Calculated properties

Task: estimate the DFT-PBEsol result for a neutral V$_\text{Ga}$ center in triclinic MgAu$_8$Ga$_2$ (space group P$\bar{1}$) (33 atoms per supercell).
Answer: density of states within about 0.4 eV of the Fermi level 0.265 states/eV per atom

Q: What does r2SCAN+SOC give for tetragonal SrCa$_2$ZnN (space group P4/mmm)?
A: The density of states within about 0.4 eV of the Fermi level is 0.649 states/eV per atom.

Task: estimate the mBEEF result for monoclinic Ti$_2$NbPd$_8$ (space group C2/m).
Answer: density of states within about 0.4 eV of the Fermi level 0.530 states/eV per atom

Q: What does hybrid DFT (HSE06) give for monoclinic Pd$_3$Au$_3$InSb (space group Pm)?
A: The density of states within about 0.4 eV of the Fermi level is 0.287 states/eV per atom and the energy of mixing from Pd6InSb and Au6InSb in the P-6m2 structure is -41.10 meV/atom.

Task: estimate the DFT-PBEsol result for tetragonal TiV$_3$N (space group P4/mmm).
Answer: density of states within about 0.4 eV of the Fermi level 0.998 states/eV per atom, shear modulus (Hill average) 46.34 GPa, Young's modulus (Hill average) 130.0 GPa, Poisson's ratio (Hill average) 0.403, longitudinal speed of sound in a polycrystal 7.003 km/s and transverse speed of sound in a polycrystal 2.825 km/s

Q: What does optB86b-vdW give for a neutral V$_\text{Ni}$ center (next to 4 Co, 4 Fe and 4 Ni) in orthorhombic FeCo$_2$PtNi$_4$ (space group Pmmm) (32 atoms per supercell)?
A: The density of states within about 0.4 eV of the Fermi level is 1.206 states/eV per atom, the spin polarisation near the Fermi level is -56.02 %, the net spin moment of the cell is 36.08 μB and the largest spin moment on one atom is 2.737 μB.

Task: estimate the DFT (r2SCAN) result for hexagonal Fe$_4$ZnGaC$_2$ (space group P$\bar{6}$m2).
Answer: density of states within about 0.4 eV of the Fermi level 0.495 states/eV per atom, spin polarisation near the Fermi level -46.02 % and largest spin moment on one atom 1.718 μB

Q: What does hybrid DFT (HSE06) give for a Hf$_\text{Nb}$ center (6-fold site) in tetragonal Nb$_3$Si$_2$ (space group P4/mbm) (substitution level 1/18)?
A: The density of states within about 0.4 eV of the Fermi level is 0.428 states/eV per atom.

Task: estimate the DFT (LDA) result for an Au$_\text{Ag}$ center in cubic Mg$_2$NiAg (space group Fm$\bar{3}$m) (substitution level 1/8).
Answer: density of states within about 0.4 eV of the Fermi level 0.400 states/eV per atom

Q: What does r2SCAN-L give for a neutral V$_\text{Yb}$ center in C15b YbCu$_4$In (24 atoms per supercell) (remark: doubtful)?
A: The density of states within about 0.4 eV of the Fermi level is 0.486 states/eV per atom.

Task: estimate the DFT-PBEsol result for monoclinic InAu$_2$Sb (space group Pm).
Answer: density of states within about 0.4 eV of the Fermi level 0.379 states/eV per atom

Q: What does PBEsol+SOC give for rock-salt InAs (space group Fm-3m)?
A: The density of states within about 0.4 eV of the Fermi level is 0.520 states/eV per atom.

Q: What does DFT (r2SCAN) give for cubic HfTiFeIr (space group F$\bar{4}$3m)?
A: The density of states within about 0.4 eV of the Fermi level is 0.479 states/eV per atom, the spin polarisation near the Fermi level is 36.44 % and the largest spin moment on one atom is 1.921 μB.

Q: What does MS-B86bl give for Lu substituting for W in WAlO4 (space group Cmmm) (1 in 4) (remark: doubtful: the average over energy may be far from the value at the Fermi level itself, and can even change the other way)?
A: The density of states within about 0.4 eV of the Fermi level is 0.127 states/eV per atom.

Q: What does rev-vdW-DF2 give for a Pt$_\text{Ir}$ center in tetragonal Ba$_2$IrBiN (space group P4/mmm) (substitution level 1/6)?
A: The density of states within about 0.4 eV of the Fermi level is 0.389 states/eV per atom.

Q: What does rVV10 give for Mo substituting for V in Nb6VAl (space group Pm-3) (1 in 4)?
A: The density of states within about 0.4 eV of the Fermi level is 1.009 states/eV per atom.

Task: estimate the DFT-PBEsol result for an Ir$_\text{Al}$ center (6-fold site) in δ-Pd$_2$Al$_3$ (substitution level 1/18).
Answer: density of states within about 0.4 eV of the Fermi level 0.337 states/eV per atom

Task: estimate the DFT (r2SCAN) result for monoclinic Ta$_2$PdNiSi$_4$ (space group Pm).
Answer: density of states within about 0.4 eV of the Fermi level 0.381 states/eV per atom

Task: estimate the rev-vdW-DF2 result for a neutral V$_\text{Y}$ center (6-fold site) in rhombohedral Y$_4$TeSe$_2$ (space group R$\bar{3}$m) (28 atoms per supercell).
Answer: density of states within about 0.4 eV of the Fermi level 0.661 states/eV per atom

Task: estimate the r2SCAN+rVV10 result for cubic Y$_2$Ir$_6$B (space group Fm$\bar{3}$m).
Answer: density of states within about 0.4 eV of the Fermi level 0.464 states/eV per atom

Q: What does DFT-PBEsol give for a neutral V$_\text{Pd}$ center in tetragonal Rh$_4$PdAl$_5$ (space group P4/mmm) (40 atoms per supercell)?
A: The density of states within about 0.4 eV of the Fermi level is 0.300 states/eV per atom.

Q: What does hybrid DFT (HSE06) give for an Ag$_\text{Pd}$ center in trigonal Zr$_3$PtPd$_2$Zn$_3$ (space group P31m) (substitution level 1/6)?
A: The density of states within about 0.4 eV of the Fermi level is 0.532 states/eV per atom.

Task: estimate the WC result for a neutral Sr vacancy in Sr2AuZn4Al3 (space group P-4m2) (40-atom cell).
Answer: density of states within about 0.4 eV of the Fermi level 0.417 states/eV per atom

Q: What does r2SCAN+SOC give for tetragonal ordered Ba$_{0.5}$Ca$_{0.5}$Au (space group P4/mmm)?
A: The density of states within about 0.4 eV of the Fermi level is 0.641 states/eV per atom.

Task: estimate the optB88-vdW result for TiWN (space group I41md).
Answer: density of states within about 0.4 eV of the Fermi level 0.563 states/eV per atom

Q: What does DFT-PBEsol give for an O$_\text{C}$ center (site 2 of 3) in rhombohedral Ti$_4$W$_4$C$_5$ (space group R3m) (substitution level 1/10)?
A: The density of states within about 0.4 eV of the Fermi level is 0.499 states/eV per atom.

Task: estimate the DFT-PBEsol result for SrAg2Al2 (space group Cmme).
Answer: density of states within about 0.4 eV of the Fermi level 0.501 states/eV per atom

Task: estimate the DFT-PBEsol result for a Nb$_\text{Ti}$ center (site 1 of 2) in tetragonal ordered TiIrCoGa$_{0.5}$Al$_{0.5}$ (space group P$\bar{4}$m2) (substitution level 1/8).
Answer: density of states within about 0.4 eV of the Fermi level 0.552 states/eV per atom, spin polarisation near the Fermi level 33.54 %, net spin moment of the cell 8.97 μB and largest spin moment on one atom 1.051 μB

Q: What does hybrid DFT (HSE06) give for an As$_\text{Si}$ center (4-fold site) in tetragonal SrRuSi$_3$ (space group I4mm) (substitution level 1/27)?
A: The density of states within about 0.4 eV of the Fermi level is 0.401 states/eV per atom.

Q: What does DFT-PBEsol give for a neutral Ir$_\text{Ti}$ center in tetragonal Ti$_2$CrIr (space group P4/mmm) (32 atoms per supercell)?
A: The density of states within about 0.4 eV of the Fermi level is 0.785 states/eV per atom, the spin polarisation near the Fermi level is -10.30 %, the net spin moment of the cell is 2.288 μB and the largest spin moment on one atom is 0.409 μB.

Q: What does hybrid DFT (HSE06) give for a Sb$_\text{Rh}$ center in L12 VRh$_3$ (substitution level 1/24)?
A: The density of states within about 0.4 eV of the Fermi level is 0.443 states/eV per atom.

Task: estimate the HISS result for rhombohedral Hf$_2$CoNiSi$_2$ (space group R3m).
Answer: density of states within about 0.4 eV of the Fermi level 0.205 states/eV per atom, spin polarisation near the Fermi level -92.14 % and largest spin moment on one atom 1.493 μB